MgScTaO5 in P21/c by r2SCAN+U → net spin moment 0.00 μB/atom
GeVO4 in P-421m by r2SCAN+U → K0 257 GPa
TaNb4Ni4P4 (tantalum niobium nickel phosphide) in I4/m, No. 87, (301) slab, spin-unpolarized by r²SCAN → specific surface energy 2.19 J/m2
arsenopyrite-type RuSbS by r2SCAN+rVV10 → K0 148 GPa
CrXeF6 in P21/c, No. 14 by r2SCAN+U+rVV10 → largest atom-resolved magnetic moment 1.56 Bohr magnetons, Js 0.00 T, energetic preference for ferromagnetism over the lowest-lying alternative ordering -2 meV per magnetic atom
NiIn2GeO6 in C2221, No. 20 by r2SCAN+U → largest atom-resolved magnetic moment 1.70 Bohr magnetons, Js 0.00 T, energetic preference for ferromagnetism over the lowest-lying alternative ordering -2 meV per magnetic atom
CuNiGeO4 in Imma, No. 74 by r2SCAN+U → net spin moment 0.00 μB/atom
Ba2PF in Pnma by r²SCAN → formation enthalpy -2.31 eV/atom
AsCl5 (arsenic pentachloride) in P4/nmm, No. 129, (111) slab by r2SCAN+rVV10 (remark: perhaps lowered by a distortion) → specific surface energy 0.12 J/m2
Sr5Ca2Hf7(BO3)14 in P-1, No. 2 by PBE0 → calculated energy band gap 7.84 eV
ordered MgSe0.6S0.4 in Cmc21, No. 36 by r²SCAN → calculated energy band gap 3.49 eV
CuTiSbS4 in I-42d, No. 122 by r2SCAN+rVV10 → atomic volume 19.8 Å3/atom
AgRuS3 (silver ruthenium sulfide) in P3m1, No. 156 by r2SCAN+rVV10 → formation enthalpy -0.17 eV/atom
Nd2TiVO6 in C2/m by r²SCAN (remark: 4f moments left out) → largest atom-resolved magnetic moment 1.89 Bohr magnetons, Js 0.00 T, energetic preference for ferromagnetism over the lowest-lying alternative ordering -30 meV per magnetic atom
Zr2SnO5 (zirconium tin oxide) in P4/mmm, No. 123 by r2SCAN+rVV10 → formation enthalpy -2.88 eV/atom
ErMn3B2 (erbium manganese boride) in P6/mmm, No. 191 by r²SCAN → formation enthalpy -0.35 eV/atom
Ru2Cu4Si (ruthenium copper silicide) in Ama2, No. 40 by r²SCAN → net spin moment 0.00 μB/atom
Cu2HgO4 in P42/mmc by r2SCAN+rVV10 → calculated minimum direct energy gap 0.32 eV
Sc3O4 (scandium oxide) in I4/mmm, No. 139 by r²SCAN → mass per unit volume 4.05 g/cm3, atomization energy per atom 6.87 eV/atom, electronic density of states at the Fermi level N(EF) 0.214 per eV per atom
SiO2 (silicon dioxide) in I-42d, No. 122 by G₀W₀@r2SCAN, before the exciton → calculated QP gap Eg (G₀W₀, no e–h interaction) 9.82 eV
KLi3Ti2F12 (potassium lithium titanium fluoride) in R-3, No. 148 by r²SCAN → mass per unit volume 1.26 g/cm3, atomization energy per atom 4.83 eV/atom
Li2Sc3AsS4 in R-3m by r²SCAN → K0 59 GPa
RhB in P63/mmc by r²SCAN → K0 295 GPa
MgTe (magnesium telluride) in P63/mmc, No. 194 by r2SCAN+rVV10 → mass per unit volume 4.01 g/cm3, energy above the convex hull of competing phases 85 meV atom⁻¹, atomization energy per atom 3.10 eV/atom; vs lab value: MgTe (phase not stated): cohesive energy = 132 kcal/mol, or 2.86 eV per atom (four-coordinate structure); MgTe (wurtzite, P63mc): density = 3.86 g/cm³ (calculated density)
Bi2IrO5 (bismuth iridium oxide) in C2/c, No. 15 by r²SCAN → formation enthalpy -1.13 eV/atom
Ba4CuInBi4 in Pna21 by r²SCAN → atomic volume 39.7 Å3/atom
Fe4Ge3O12 in P1, No. 1 by r2SCAN+U → mass per unit volume 5.17 g/cm3, energy above the convex hull of competing phases 158 meV atom⁻¹
AgGeSb2 in Cc, No. 9 by r2SCAN+rVV10 → formation enthalpy 0.06 eV/atom
Co2Si3 (cobalt silicide) in P-3m1, No. 164 by r²SCAN → atomic volume 11.6 Å3/atom
Ba2MnF7 (barium manganese fluoride) in P21/c, No. 14 by r2SCAN+U → net spin moment 0.00 μB/atom
Na5PI2 in R-3m, No. 166 by HSE06 → calculated energy band gap 0.85 eV
Ni10Co7Fe6Si7O40 in P1, No. 1 by r²SCAN → formation enthalpy -1.82 eV/atom